DFT results

With RPBE, we obtain for −2% strained Au(111) a d-band centre of -3.47 eV, a lowest exchange energy with the second layer of 0.00 eV and a height of OH above the scaling line of 0.08 eV.
Calculations on AcAlO3 [No. 221] with r2SCAN yield a net moment of 0.0 μB per atom.
With r2SCAN, we obtain for Ta3MnIn2 [P4mm] a volume of 19 Å³ per atom.
With r2SCAN+rVV10, we obtain for the W2BeS7 (11-1) surface [No. 5] (remark: may be polar) a surface energy of 0.2 J/m².
Calculations on ordered Sn0.5Ge0.5O [No. 2] with vdW-DF3-opt2 yield a volume of 18 Å³ per atom.
With our DFT code (PBEsol), we obtain for Al2O3: α-Al2O3 with 2 N added and 1 O removed, in charge state −2, structure a7ecc4 an energy from the start of 0.03 eV.
Calculations on Zn4Cu2Si2O9 [No. 36] with the study of doping limits (r2SCAN, against HSE06's band edges) yield a p-type doping limit above the valence-band top of -0.57 eV and a n-type doping limit below the conduction-band bottom of 1.06 eV.
With PBE, we obtain for the AuPt2 (111) surface [No. 227] a work function of 5.6 eV.
With PBE, we obtain for thorium [No. 223] a net moment of 0.0 μB per atom.
With r2SCAN, we obtain for Al3Ac3O9H [No. 1] (spin-restricted) a density of 8.48 g/cm³, a cohesive energy of 6.20 eV/atom and a states at Fermi level of 0.097 per eV per atom.
Calculations on silicon containing 10^19.84 gallium atoms per cm³ and grown at 1200 °C with VASP (PBEsol) yield a log10 of the holes per cm³ of 19.84, a log10 of the solubility per cm³ of 20.35 and a supersaturation of -0.195 eV.
Calculations on Zr3Mg2 [No. 164] with BEEF-vdW yield an energy of formation of 0.0 eV per atom.
With r2SCAN, we obtain for the AuSc2 (100) surface [No. 62] a surface energy of 1.5 J/m².
Calculations on dilute Sb in Cu (360 °C, −1.5 GPa) with our DFT code (LDA) (remark: positive pressure is hydrostatic tension) yield a solute-vacancy binding energy of 0.608 eV, an attempt frequency of 3.57 THz, an activation energy of the solute's diffusion of 1.73 eV and a log10 of the solute's D in cm²/s of -15.82.
Calculations on a hole in corundum In2O3 at strains of −1.6% and −1% with VASP (tuned hybrid, single points) yield a self-trapping energy of 0.365 eV, a hopping barrier of 0.218 eV and an optical depth of 1.60 eV.
With r2SCAN, we obtain for Mg3Li2F8 [No. 12] a density of 2.82 g/cm³, an energy above competing phases of 20 meV/atom and a cohesive energy of 4.79 eV/atom.